Simulation summary

Na₃Sc₂PaTe₆ (C2/m) | r²SCAN+rVV10 | magnitude of m_s(Sc) with SOC 0.18 μ_B | magnitude of m_s(Pa) with SOC 1.12 μ_B | total spin magnetic moment with spin-orbit coupling 1.82 μB per formula unit
C₂₄H₁₆N₂ (Cm) | r²SCAN with spin–orbit coupling | r²SCAN energy gap with spin-orbit interaction 3.06 eV
LaVO₄ (P4/nbm) | r2SCAN | splitting of the top two valence bands 0.00 eV
Li₃Mg₂US₆ (C2/m) | r2SCAN | occupation n_6d per U atom 2.7 | occupation n_5f per U atom 2.8 | normalized first moment of the occupied U 5f projected density of states about the VBM -0.92 eV | occupation n_3p per S atom 4.9 | normalized first moment of the occupied S 3p projected density of states about the VBM -2.13 eV